{"compound": "C2H4K2N2O5", "space_group": "P2_1/c", "method": "r²SCAN+rVV10", "hole mass (at 5° from the normal to the bc plane) [m_e]": 6.3, "hole mass (along b) [m_e]": 20, "hole mass (at 5° from c) [m_e]": 36}